Simulation summary

compound	space group	method	result
Zr3GaO	Cmcm	r2SCAN	interband ε2 (0.5 eV) 57; interband ε2 (0.75 eV) 36; interband ε2 (1 eV) 29; interband ε2 (1.25 eV) 22; interband ε2 (1.5 eV) 18; interband ε2 (2 eV) 17
Ba3NiSb2O9	P-3m1	r2SCAN+U	net magnetic moment 0.00 μB per atom
Cs3Sc2Cl9	R-3c	r2SCAN+rVV10	distance to the next valence band 0.04 eV
Zr4RuPd	Cmmm	r2SCAN	states at the Fermi level 0.73 per eV per atom
CsHgPuSe3	Cmcm	r2SCAN+rVV10	sizes of spin moments (with spin-orbit coupling, Pu) 4.69 μB; net spin moment (with spin-orbit coupling) 4.86 μB per formula unit
SmCo9Si4	I4/mcm	r2SCAN	mean Bader charge (Sm) 1.67 e; mean Bader charge (Co) -0.25 e; mean Bader charge (Si) 0.14 e
CdMnGa4S8	P-4	r2SCAN	electron mass (in the ab plane) 0.47 m_e; electron mass (along c) 0.52 m_e
Cu3NpCl8	P-1	HSE06	calculated band gap 0.11 eV